Computed values

## Cd1 In2 Rh4 Ti1 (I4/mmm, #139)
r²SCAN results
atomic volume: 15.9 Å3/atom

## Cd1 La1 Ni1 (Cmcm, #63)
r²SCAN results
magnetic moment per atom: 0.00 Bohr magnetons per atom

## orthorhombic SrPbO₃(121) surface (Pnma, #62)
band alignment in G0W0 (on r²SCAN's bands) results
IP (G0W0): 7.37 eV
G0W0 electron affinity: 5.74 eV

## AlCrO3 (R-3)
r²SCAN results
compression modulus: 245 GPa

## Ta3Cr3N (Fd-3m)
r²SCAN+rVV10 results
atomic volume: 13.2 Å3/atom

## Al1 Cd1 Sb1 Te1(100) surface (Pmn2₁, #31), against: Si
band alignment (HSE06, as a correction to r²SCAN+rVV10) results
HSE06 conduction band offset relative to silicon: 0.77 eV
hole barrier height from Si (HSE06): -0.07 eV
min(CBO, VBO) vs. Si (HSE06): -0.07 eV

## Gd2 Hg1 O4 (C2/m, #12)
HSE results
calculated smallest direct band-gap energy Eg,dir: 3.78 eV
calculated band gap with SOC: 3.71 eV

## Ag1 In31 P32 (P4̄3m, #215)
r²SCAN+rVV10 results
ρ: 4.76 g/cc
E_hull (compound itself excluded from the hull): 32 meV per atom
E_coh per atom: 3.42 eV/atom
Fermi-level density of states: 0.25 per eV per atom

## Ce1 In6 Pb1 Pt2(103) surface (I4/mmm, #139)
RPBE results
surface energy γ: 0.61 J m⁻²

## alpha-Al₂O₃(0001) surface (R3̄c, #167)
r²SCAN results
ionization potential (IP): 6.63 eV

## Co1 Ni2 Ti1 (P4/mmm, #123)
r²SCAN results
formation energy from the elements: -0.34 eV/atom

## Ba4 In2 Se5 Te2(201) surface (P4/mbm, #127)
r²SCAN+rVV10 results
surface energy γ: 0.61 J m⁻²